CCSD(T) with measured sublimation enthalpies and rev-vdW-DF2's formation energy of the solid predicts that the reaction 2 Ni(CH2CHCH2)Cp(g) + 101/14 Al(CH3)3(g) → Ni2Al3(s) + 2 Al(CH3)2Cp(g) + 31/14 AlCp(g) + 11/14 H2(g) + 88/7 CH4(g) has a change in enthalpy on reaction, ΔH, at 298 K of -6.57 eV.
r2SCAN+rVV10 on rescaled r2SCAN geometries predicts that interstitial He in Mo3Al [Pm-3n] (under 1 bar of He, if no compound forms) (remark: not checked against measurements) has a log10 of the helium solubility (atoms per host atom) at 100 °C of -75.4, a log10 of the helium solubility (atoms per host atom) at 400 °C of -44.5 and a log10 of the helium solubility (atoms per host atom) at 800 °C of -30.1.
DFT-HSE06 gives a defect pair of substitutional In on the Hf site and Li in an interstitial position (In<sub>Hf</sub>–Li<sub>i</sub>) in baddeleyite-type HfO<sub>2</sub> (charge -1, spin 1/2, about C1 symmetry, nucleus: Hf with 7 O at 2.07 to 2.24 Å and 1 Li at 2.53 Å, with the most spin) (remark: hardly checked against measurements for such a metal; this charge is never the stable one; the orbital term is left out, and may be large; the isotropic part lacks core polarization) a hafnium-177 hyperfine interaction tensor eigenvalue closest to zero of -12.5 MHz, a ¹⁷⁷Hf HFC principal value A<sub>ii</sub> (second largest in magnitude) of -30.3 MHz and a largest-magnitude principal value of the ¹⁷⁷Hf hyperfine tensor of -41.7 MHz.
rev-vdW-DF2 predicts that the reaction CH3OH* → CH3* + OH* on Ir(111) precovered with 1.9 hfac per nm² (1.61 nm² cell, hfac: hexafluoroacetylacetonate) has a r(C···O) of the scissile bond in the transition structure of 2.00 Å, a transition-state imaginary-mode wavenumber with immobile slab atoms, sign dropped of 595 1/cm, a Q<sub>ads</sub>^TS (Bader, net) of 0.04 e and a ZPE correction to the forward barrier of -0.13 eV.
G0W0@ωB97X-D3(BJ)//ωB97X-D3(BJ) gives gaseous InEt2(hmds) (name: (bis(trimethylsilyl)amido)diethylindium (INCA-1)) (remark: not checked against measurements) a binding energy of occupied level 8, counted from the highest, with levels of like energy grouped of 12.3 eV, a binding energy of occupied level 9, counted from the highest, with levels of like energy grouped of 12.8 eV, a binding energy of occupied level 10, counted from the highest, with levels of like energy grouped of 13.3 eV, a binding energy of occupied level 11, counted from the highest, with levels of like energy grouped of 13.5 eV, a binding energy of occupied level 12, counted from the highest, with levels of like energy grouped of 13.9 eV and a binding energy of occupied level 13, counted from the highest, with levels of like energy grouped of 14.2 eV.
r2SCAN-D4//ωB97X-D3(BJ) predicts that the entrance-channel complex of the gas-phase oxygen transfer RuCl2(CO)2 + N2O → RuOCl2(CO)2 + N2 (singlet) (remark: not checked against measurements) has an enthalpy relative to the separated reactants at 298 K of -37.7 kJ/mol.
HSE06 on r2SCAN geometries predicts that an In atom (bonded to 5 O; to 6 O without the defect; 2.48 Å from the defect) at an O vacancy (charge +2; the missing O was bonded to 4 In; nearest metals In at 2.5 Å, In at 2.5 Å, In at 2.5 Å, In at 2.7 Å and In at 3.5 Å) in am-In<sub>2</sub>O<sub>3</sub> (remark: such values missed their lab check, which had only other elements; a learned potential made the glass) has a C_Q(¹¹⁵In) of 260 MHz.
r2SCAN+rVV10 predicts that monolayer F-terminated Si(111) (one F per top Si atom) after uptake of a further 5.2 F atoms per nm² (1.15 nm² cell) (remark: a rebuilt layer, which a real surface needn't reach) has a mean Bader charge per added fluorine atom bonded to 1 Si of -0.87 e and an average F–Si bond length of added F bonded to 1 Si of 1.594 Å.